First-principles data

Formula & Space group & Functional & Formation energy [eV atom⁻¹] \\
\hline
ordered TlInI0.5Cl0.5Br & P4mm, tetragonal & DFT-PBE & -0.78 \\